Al(CH3)2 adspecies on the Al termination of Al3Ta(110) by rev-vdW-DF2 -> shortest interfacial Al–Ta bond, adsorbate Al to surface Ta 2.86 Å, d_min(Al_ads-Al_surf) 3.03 Å, Al–C bond length in the adsorbate 2.00 Å, C–H bond length in the adsorbate 1.10 Å